DFT (PBEsol) predicts that CdNiC2O6 in R-3 (+2% biaxial strain in the (0001) plane, other dimensions held) (remark: without LO-TO splitting) has a highest zone-center phonon of 1373 cm⁻¹.